DFT results

- SrSi2 (No. 191): G₀W₀@r2SCAN G0W0 electron lifetime at 2 eV 5.2 fs, electron IMFP at 2 eV (G0W0) 5.6 nm, electron IMFP at 5 eV (G0W0) 1.2 nm, G0W0 quasiparticle lifetime of holes 2 eV below the Fermi level 4.8 fs, inelastic scattering length of holes at 2 eV in the G0W0 approximation 2.2 nm
- face-centered cubic Y: G₀W₀@r2SCAN G0W0 electron lifetime at 2 eV 2.64 fs, electron IMFP at 2 eV (G0W0) 1.0 nm, electron IMFP at 5 eV (G0W0) 0.4 nm, G0W0 quasiparticle lifetime of holes 2 eV below the Fermi level 1.4 fs, inelastic scattering length of holes at 2 eV in the G0W0 approximation 0.8 nm
- Ta3AlC (No. 63): G₀W₀@r2SCAN G0W0 electron lifetime at 2 eV 8.4 fs, electron IMFP at 2 eV (G0W0) 3.1 nm, electron IMFP at 5 eV (G0W0) 0.7 nm, G0W0 quasiparticle lifetime of holes 2 eV below the Fermi level 9.3 fs, inelastic scattering length of holes at 2 eV in the G0W0 approximation 2.5 nm
- Li2SrAg2 (No. 139): G₀W₀@r2SCAN G0W0 electron lifetime at 2 eV 3.2 fs, electron IMFP at 2 eV (G0W0) 2.1 nm, electron IMFP at 5 eV (G0W0) 0.54 nm, G0W0 quasiparticle lifetime of holes 2 eV below the Fermi level 4.1 fs, inelastic scattering length of holes at 2 eV in the G0W0 approximation 2.4 nm
- Zr4RuPd (P4/mmm): G₀W₀@r2SCAN G0W0 electron lifetime at 2 eV 6.5 fs, electron IMFP at 2 eV (G0W0) 1.9 nm, electron IMFP at 5 eV (G0W0) 0.5 nm, G0W0 quasiparticle lifetime of holes 2 eV below the Fermi level 5.2 fs, inelastic scattering length of holes at 2 eV in the G0W0 approximation 1.5 nm
- Pd4Au3Ga (I4/mmm): G₀W₀@r2SCAN G0W0 electron lifetime at 2 eV 11.8 fs, electron IMFP at 2 eV (G0W0) 12.9 nm, electron IMFP at 5 eV (G0W0) 2.53 nm, G0W0 quasiparticle lifetime of holes 2 eV below the Fermi level 6.5 fs, inelastic scattering length of holes at 2 eV in the G0W0 approximation 1.3 nm
- MoPt (Pmma): G₀W₀@r2SCAN G0W0 electron lifetime at 2 eV 6.5 fs, electron IMFP at 2 eV (G0W0) 2.3 nm, electron IMFP at 5 eV (G0W0) 1.4 nm, G0W0 quasiparticle lifetime of holes 2 eV below the Fermi level 7.5 fs, inelastic scattering length of holes at 2 eV in the G0W0 approximation 3.3 nm
- Cr3Si-type Mo3Pt: G₀W₀@r2SCAN G0W0 electron lifetime at 2 eV 7.0 fs, electron IMFP at 2 eV (G0W0) 2.6 nm, electron IMFP at 5 eV (G0W0) 1.0 nm, G0W0 quasiparticle lifetime of holes 2 eV below the Fermi level 6.1 fs, inelastic scattering length of holes at 2 eV in the G0W0 approximation 2.0 nm
- AgSnTe2 (No. 123): G₀W₀@r2SCAN G0W0 electron lifetime at 2 eV 12.4 fs, electron IMFP at 2 eV (G0W0) 15.3 nm, electron IMFP at 5 eV (G0W0) 2.7 nm, G0W0 quasiparticle lifetime of holes 2 eV below the Fermi level 3.8 fs, inelastic scattering length of holes at 2 eV in the G0W0 approximation 3.0 nm
- Nb3C2 (No. 70): G₀W₀@r2SCAN G0W0 electron lifetime at 2 eV 8.1 fs, electron IMFP at 2 eV (G0W0) 2.3 nm, electron IMFP at 5 eV (G0W0) 0.4 nm, G0W0 quasiparticle lifetime of holes 2 eV below the Fermi level 6.0 fs, inelastic scattering length of holes at 2 eV in the G0W0 approximation 1.1 nm
- Nb3S2 (No. 139): G₀W₀@r2SCAN G0W0 electron lifetime at 2 eV 5.1 fs, electron IMFP at 2 eV (G0W0) 2.2 nm, electron IMFP at 5 eV (G0W0) 0.6 nm, G0W0 quasiparticle lifetime of holes 2 eV below the Fermi level 7.5 fs, inelastic scattering length of holes at 2 eV in the G0W0 approximation 2.56 nm
- Sc2BiTe (No. 194), start: r²SCAN: G₀W₀@r2SCAN G0W0 electron lifetime at 2 eV 1.87 fs, electron IMFP at 2 eV (G0W0) 0.4 nm, G0W0 quasiparticle lifetime of holes 2 eV below the Fermi level 9.6 fs, inelastic scattering length of holes at 2 eV in the G0W0 approximation 3.5 nm, electron IMFP at 5 eV (G0W0) 0.8 nm
- Pd8Te (No. 139): G₀W₀@r2SCAN G0W0 electron lifetime at 2 eV 6.7 fs, electron IMFP at 2 eV (G0W0) 4.9 nm, electron IMFP at 5 eV (G0W0) 1.6 nm, G0W0 quasiparticle lifetime of holes 2 eV below the Fermi level 2.0 fs, inelastic scattering length of holes at 2 eV in the G0W0 approximation 0.4 nm
- Mg2Ni3Si (R-3m): G₀W₀@r2SCAN G0W0 electron lifetime at 2 eV 6.1 fs, electron IMFP at 2 eV (G0W0) 4.3 nm, electron IMFP at 5 eV (G0W0) 1.7 nm, G0W0 quasiparticle lifetime of holes 2 eV below the Fermi level 3.1 fs, inelastic scattering length of holes at 2 eV in the G0W0 approximation 0.45 nm
- V3Zn (No. 223), start: r²SCAN: G₀W₀@r2SCAN G0W0 electron lifetime at 2 eV 4.3 fs, electron IMFP at 2 eV (G0W0) 0.9 nm, G0W0 quasiparticle lifetime of holes 2 eV below the Fermi level 3.0 fs, inelastic scattering length of holes at 2 eV in the G0W0 approximation 0.5 nm, electron IMFP at 5 eV (G0W0) 0.4 nm
- Mo3Cr (No. 225): G₀W₀@r2SCAN G0W0 electron lifetime at 2 eV 9.1 fs, electron IMFP at 2 eV (G0W0) 3.18 nm, electron IMFP at 5 eV (G0W0) 1.4 nm, G0W0 quasiparticle lifetime of holes 2 eV below the Fermi level 11.3 fs, inelastic scattering length of holes at 2 eV in the G0W0 approximation 4.6 nm